First-principles data

Compound	Space group	Theory	Remark	Highest Γ-point phonon frequency [cm⁻¹]
Pb6SeS2Te3	P31m	PET-OMat-S (machine-learned potential)	without LO-TO splitting	178